DFT results

Within GLLB-SC, TiHfO4 (Cmmm) (-1.6% biaxial strain in the (001) plane) (remark: doubtful) is found to have an electron effective mass m* of 1.24 m_0.

Within LDA, CdBeV4O8 (F-43m) is found to have an average DOS within approximately ±0.4 eV of the Fermi level of 0.527 states/eV per atom, a near-EF spin polarization of 6.29 % and a largest single-site spin moment (m_max) of 0.462 μ_B.

Within PBE, GaCuC₂O₆ (R-3, no. 148) (keeping the CuInC₂O₆ lattice) is found to have an average nearest-neighbor distance of 1.494 angstrom and an avg. NN distance at the Ga site (6 neighbors) of 2.061 angstrom.

Within AM05, YKSi₂O₆ (I-42m, no. 121) (remark: doubtful) is found to have a harmonic average of the effective mass of holes over crystal directions of 1.054 m_0.